First-principles data

An S atom (bonded to H and C, and to Al of the surface) of intact adsorbed EtSH on pristine AlN(101̄0) (surface concentration Γ = 1.08 nm⁻²) was studied in PBEsol ΔSCF on r2SCAN+rVV10 geometries (remark: not checked against measurements; at best metastable, as a reacted form is lower), where its ΔBE(S 2p3/2) vs. S bonded to H and C in EtSH(g) equals 0.12 eV. An S atom (in a molecule with no bond to the surface; bonded to 3 O and C) of intact adsorbed MeSO3H on amorphous SiO2 with 4.1 OH per nm² (coverage 0.69 per nm²) was studied in PBEsol ΔSCF on r2SCAN+rVV10 geometries (remark: not checked against measurements; one small patch, and a learned potential made the glass; the surface is metastable, as it has a lower form), where its S 2p3/2 core-electron binding energy shift (ΔCEBE) from S attached to 3 O and one C in gaseous MsOH equals -0.63 eV.